{"formula": "PtCoO2(0001) contact to ZrS2(0001)", "xc": "r2SCAN+rVV10 with HSE06 band edges", "remark": "this method failed a lab check: a barrier's change between two metals on one substrate", "Ec − EF at the interface [eV]": 0.32, "EF − Ev at the interface [eV]": 1.35}